## monoclinic GaAlO3 (No. 8), uniaxial [100] strain of +4.5%, laterally clamped
PBE results
remark: doubtful
harmonic average of the effective mass of holes over crystal directions: 5.016 mₑ